At the PBEsol on HSE06 geometries level, Si on B's site next to a vacancy of N in h-BN (P63/mmc) (at the measured lattice, charge -1, spin 1/2, about C2 symmetry, nucleus: B with 3 N at 1.40 to 1.44 Å, 4.13 Å from the atom with the most spin, mean of 2 alike) shows a ¹¹B Fermi contact term A_iso of 4.09 MHz, an axial part b of the boron-11 hyperfine tensor (where A∥ = a + 2b) of 0.98 MHz, a boron-11 quadrupole coupling constant (QCC) of 3.50 MHz and an integrated spin magnetization in the atom's Voronoi volume of 0.008 electrons.